| formula | symmetry | functional | position of the reflectivity dip [nm] | minimum reflectance of the dip [%] |
|---|---|---|---|---|
| tetragonal TaIrAl | I4mm | r2SCAN | 490 | 43 |
| tetragonal MgAg6Ge | P4/mmm | r2SCAN | 420 | 54 |